Relaxed structures from a DFT study of a free-standing 1.06 nm diameter [001] nanowire of Al3Ti (I4/mmm); D022 structure, 48 atoms per repeat

They can include metastable forms, forms that only their symmetry keeps from distorting, and reference structures, such as a clean host or a free molecule. Many lattices were held, and may come from another functional.

A wire (36 Al and 12 Ti atoms), relaxed in PBEsol:
48
Lattice="8.5557 0 0 0 21.8 0 0 -10.9 18.8793" pbc="T F F"
Al 2.97 3.117 5.519
Al 5.667 3.193 5.529
Al 3.06 8.008 5.479
Al 5.727 8.058 5.471
Al 2.058 5.575 5.662
Al 6.674 5.594 5.658
Ti 0.079 3.686 5.932
Ti 0.093 7.488 5.929
Al 7.247 1.535 7.097
Al 1.463 9.639 7.125
Al 1.389 1.546 7.173
Al 7.313 9.636 7.154
Ti 4.366 5.616 7.521
Ti 4.356 1.946 7.667
Al 0.087 5.567 7.755
Al 2.258 7.319 7.804
Al 6.474 7.321 7.803
Ti 4.37 9.227 7.776
Al 2.228 3.89 7.875
Al 6.505 3.89 7.875
Ti 0.09 7.607 9.428
Al 2.396 1.669 9.574
Al 6.336 1.672 9.555
Ti 0.088 3.53 9.6
Al 4.366 3.765 9.553
Al 2.289 9.424 9.649
Al 2.228 5.712 9.705
Al 6.506 5.714 9.702
Al 4.367 7.4 9.657
Al 6.447 9.427 9.656
Al 2.197 3.807 11.307
Al 6.536 3.811 11.302
Al 0.088 5.662 11.389
Ti 4.368 9.345 11.382
Ti 4.372 1.934 11.469
Al 0.09 9.366 11.488
Ti 4.368 5.432 11.597
Al 2.229 7.643 11.638
Al 6.507 7.642 11.638
Al 1.449 1.472 12.04
Al 7.34 1.487 11.985
Ti 0.093 3.776 13.213
Ti 0.09 7.382 13.341
Al 6.567 5.649 13.415
Al 2.169 5.656 13.418
Al 4.368 7.488 13.361
Al 5.743 3.123 13.621
Al 3.038 3.155 13.622

A wire (36 Al and 12 Ti atoms), relaxed in PBEsol:
48
Lattice="8.5557 0 0 0 21.8 0 0 -10.9 18.8793" pbc="T F F"
Al 2.147 5.61 5.727
Al 6.409 5.61 5.727
Ti 0 3.817 5.849
Ti 0 7.359 5.763
Al 4.278 7.486 5.815
Al 2.132 9.063 5.77
Al 6.423 9.063 5.77
Al 4.278 3.711 5.856
Al 2.139 2.004 5.992
Al 6.417 2.004 5.992
Al 0 9.296 7.58
Al 0 1.867 7.7
Al 0 5.631 7.735
Ti 4.278 1.86 7.806
Al 2.139 3.814 7.803
Al 6.417 3.814 7.803
Ti 4.278 5.631 7.757
Al 2.139 7.453 7.758
Al 6.417 7.453 7.758
Ti 4.278 9.322 7.85
Al 2.131 1.737 9.599
Al 6.424 1.737 9.599
Al 4.278 3.745 9.621
Ti 0 3.767 9.621
Ti 0 7.513 9.601
Al 4.278 7.474 9.638
Al 2.065 9.42 9.594
Al 6.491 9.42 9.594
Al 2.139 5.682 9.672
Al 6.417 5.682 9.672
Ti 4.278 9.503 11.205
Ti 4.278 1.773 11.349
Al 2.139 3.768 11.443
Al 6.417 3.768 11.443
Al 0 1.825 11.476
Al 0 5.649 11.463
Ti 4.278 5.611 11.503
Al 2.139 7.624 11.614
Al 6.417 7.624 11.614
Al 0 9.259 11.711
Al 2.146 1.779 13.053
Al 6.41 1.779 13.053
Al 4.278 7.721 13.249
Al 4.278 3.59 13.286
Ti 0 3.86 13.312
Al 2.212 5.604 13.41
Al 6.343 5.604 13.41
Ti 0 7.216 13.493

A wire (36 Al and 12 Ti atoms), relaxed in r2SCAN:
48
Lattice="8.5557 0 0 0 21.8 0 0 -10.9 18.8793" pbc="T F F"
Al 2.995 3.138 5.521
Al 5.688 3.174 5.527
Al 3.046 8.029 5.48
Al 5.707 8.051 5.477
Al 2.067 5.583 5.671
Al 6.663 5.593 5.668
Ti 0.08 3.694 5.913
Ti 0.092 7.482 5.907
Al 7.273 1.54 7.114
Al 1.452 9.636 7.121
Al 7.304 9.636 7.133
Al 1.41 1.544 7.15
Ti 4.366 5.615 7.517
Ti 4.357 1.925 7.668
Al 0.088 5.57 7.753
Al 2.26 7.325 7.805
Al 6.475 7.326 7.805
Ti 4.371 9.256 7.793
Al 2.227 3.885 7.871
Al 6.505 3.887 7.87
Ti 0.09 7.607 9.433
Al 2.386 1.678 9.57
Al 6.344 1.681 9.56
Ti 0.088 3.529 9.599
Al 4.366 3.761 9.552
Al 2.229 5.706 9.699
Al 6.507 5.708 9.698
Al 4.369 7.402 9.656
Al 2.27 9.423 9.652
Al 6.469 9.425 9.654
Al 2.196 3.807 11.31
Al 6.538 3.808 11.309
Al 0.091 5.659 11.395
Ti 4.369 9.376 11.365
Ti 4.37 1.912 11.464
Al 0.092 9.35 11.513
Ti 4.368 5.431 11.597
Al 2.23 7.635 11.629
Al 6.509 7.635 11.63
Al 1.43 1.478 12.029
Al 7.325 1.481 12.005
Ti 0.093 3.788 13.242
Al 4.37 7.51 13.341
Al 6.549 5.65 13.411
Al 2.19 5.653 13.413
Ti 0.091 7.367 13.373
Al 3.026 3.133 13.619
Al 5.731 3.119 13.619

A wire (36 Al and 12 Ti atoms, net moment 4.4 μB), relaxed in r2SCAN:
48
Lattice="8.5557 0 0 0 21.8 0 0 -10.9 18.8793" pbc="T F F"
Al 3.004 3.13 5.529
Al 5.689 3.16 5.534
Al 3.048 8.014 5.481
Al 5.701 8.032 5.478
Al 2.074 5.577 5.674
Al 6.658 5.585 5.671
Ti 0.083 3.677 5.918
Ti 0.091 7.504 5.903
Al 7.282 1.547 7.107
Al 1.412 1.551 7.136
Al 1.448 9.64 7.139
Al 7.301 9.639 7.148
Ti 4.367 5.605 7.513
Ti 4.361 1.93 7.654
Al 0.089 5.574 7.746
Al 2.252 7.315 7.804
Al 6.482 7.316 7.804
Ti 4.369 9.249 7.764
Al 2.228 3.89 7.876
Al 6.506 3.891 7.875
Ti 0.09 7.603 9.439
Al 2.379 1.681 9.563
Al 6.352 1.683 9.555
Ti 0.089 3.524 9.591
Al 4.366 3.753 9.558
Al 2.229 5.711 9.703
Al 6.506 5.712 9.703
Al 4.368 7.41 9.651
Al 2.255 9.424 9.659
Al 6.482 9.426 9.661
Al 2.204 3.806 11.3
Al 6.53 3.807 11.299
Al 0.09 5.655 11.399
Ti 4.369 9.392 11.372
Ti 4.369 1.906 11.484
Al 0.093 9.354 11.518
Ti 4.368 5.44 11.592
Al 2.23 7.638 11.633
Al 6.508 7.639 11.633
Al 1.424 1.48 12.01
Al 7.328 1.483 11.991
Ti 0.091 3.765 13.233
Al 4.371 7.516 13.347
Al 2.205 5.66 13.413
Al 6.532 5.657 13.412
Ti 0.091 7.368 13.385
Al 3.023 3.146 13.621
Al 5.726 3.136 13.622
